triclinic LaScPt2O8 (lanthanum scandium platinum oxide) [No. 2]; r2SCAN meta-GGA (remark: doubtful: the cell and its end members may not have kept one structure); energy of mixing ΔE_mix (reference states: LaPtO4 and ScPtO4, both in space group P-1) 37.31 meV/atom